Formula; System; Theory; Rise of the OH (at 63.67 fs) [Å]; Rise of the OH (at 78.91 fs) [Å]; Rise of the OH (at 94.5 fs) [Å]
chlorinated α-Al2O3(0001), with 5.1 terminal Cl and 5.1 bridging OH per nm²; recoil ejection of OH from the surface, kick along the outward normal to the group OH as a whole, which has 3 O-Al bonds to the surface and whose O lies 2.63 Å below the highest atom, 1.37 nm² cell at 0 K, one trajectory after a recoil of 10.66 eV; r²SCAN molecular dynamics; 3.53; 4.03; 4.52